| Formula | Space group | System | Method | E_vac − E_CBM [eV] |
|---|---|---|---|---|
| monoclinic Ca2CuF8 | C2/m, #12 | (010) surface, outermost layer 2 F, subsurface Ca2CuF4, from the bulk band edges | hybrid DFT (HSE06) | 8.43 |
| monoclinic KNiGa2(PO4)3·2H2O | C2/c, #15 | (001) surface, outermost layer O, subsurface a half-occupied layer of H and OH, from the bulk band edges | r²SCAN+U | 3.30 |
| hexagonal CaAl9ZrO15(BO3) | P6_3/m, #176 | (10-10) surface, outermost layer 2 O, subsurface O and 3 O, from the bulk band edges | DFT (r2SCAN) | 2.66 |
| CaGa4O7 | C2/c | (100) surface, ending in half a plane of CaO over 2 O, from the bulk band edges | DFT (r2SCAN) | 3.06 |